Formula & Symmetry & Case & Theory & Remark & Surface energy [J m⁻²] \\
\hline
ordered Cd0.75Zn0.25S0.25Te0.75 & R3m, rhombohedral & (11-20) surface plane, 4.4 Å thin film & DFT-LDA & doubtful: it includes the strain energy of another functional's geometry & 0.3 \\
Ir1 V3 Zr2 & P6_3/mmc, hexagonal & (10-10) surface plane, 4.4 Å thin film & GGA-PBEsol & - & 2.5 \\
B1 Ga3 In1 P5 & R3m, rhombohedral & (11-20) surface plane, 5.7 Å thin film & PET-MAD-S 1.6+D3(BJ) (machine-learned potential) & doubtful: the cells may differ in a second way, such as a distortion that only some of them made, so their differences needn't come from the stated change & 0.8 \\
IrPd3 & I4/mmm & (100) surface, 7.8 Å film & r²SCAN & - & 2.0 \\
Ni1 Pd3 & I4/mmm, tetragonal & (100) surface plane, 7.6 Å thin film & PET-OMat-S (machine-learned potential) & - & 1.6 \\
Cu8In & I4/mmm & (100) surface, 7.8 Å film & HSE & doubtful: it includes the strain energy of another functional's geometry & 1.4 \\
Co1 Cr1 & Pmma, orthorhombic & (001) surface plane, 17.2 Å thin film & r2SCAN+rVV10 & doubtful: it includes the strain energy of another functional's geometry & 3.5 \\
thallium manganese chloride & Pnma, orthorhombic & (001) surface plane, 21.7 Å thin film & SevenNet-l3i5 (machine-learned potential) & - & 0.1 \\
Ag4 Au1 In1 & Cmmm, orthorhombic & (100) surface plane, 4.1 Å thin film & r²SCAN & - & 1.0 \\
Tl2CO3 & C2/m & (001) surface, 12.8 Å film & GGA-PBEsol & - & 0.1 \\
BaMg2Si2 & I4/mmm & (100) surface, 6.9 Å film & HSE & doubtful: it includes the strain energy of another functional's geometry & 1.0 \\
NbPd2Al3 & P4/mmm & (101) surface, 11.3 Å film & DFT-LDA & doubtful: it includes the strain energy of another functional's geometry & 2.2 \\
ordered Hf0.5Ti0.5Ni & P2_1/m, monoclinic & (010) surface plane, 4.0 Å thin film & r2SCAN+rVV10 & - & 2.4 \\
La2 Pd6 Sn1 & P-3m1, trigonal & (10-11) surface plane, 7.7 Å thin film & GGA-PBEsol & - & 1.2 \\
Ru1 V11 & Immm, orthorhombic & (001) surface plane, 12.5 Å thin film & r²SCAN & - & 2.9 \\
O2 Rb1 Sb1 & C2/c, monoclinic & (001) surface plane, 7.0 Å thin film & GGA-PBEsol & - & 0.3 \\
Ag1 Au6 In2 & P4_2/mnm, tetragonal & (100) surface plane, 17.8 Å thin film & GAM & doubtful: it includes the strain energy of another functional's geometry & 0.8 \\
InAl3PAs3 & R3m & (11-20) surface, 6.1 Å film & r2SCAN+SOC & doubtful: it includes the strain energy of another functional's geometry & 0.9 \\
Ag1 Ru1 & R-3m, rhombohedral & (11-20) surface plane, 9.5 Å thin film & CHGNet 0.3.0 (machine-learned potential) & - & 0.9 \\
Ag2 Ga2 Zn3 & C2/m, monoclinic & (001) surface plane, 19.6 Å thin film & HSE & doubtful: it includes the strain energy of another functional's geometry & 0.7 \\
Cu1 Ga3 Ir4 & I4/mmm, tetragonal & (100) surface plane, 8.5 Å thin film & PET-OMat-S (machine-learned potential) & - & 1.6 \\
Ga2 Mg1 Zn6 & Immm, orthorhombic & (010) surface plane, 7.4 Å thin film & GGA-PBEsol & - & 0.9 \\
Rh4Co & R-3m & (11-20) surface, 5.3 Å film & r2SCAN+rVV10 & doubtful: it includes the strain energy of another functional's geometry & 2.8 \\
As2 B5 P1 Sb2 & Imm2, orthorhombic & (010) surface plane, 5.2 Å thin film & r2SCAN+SOC & doubtful: it includes the strain energy of another functional's geometry & 1.4 \\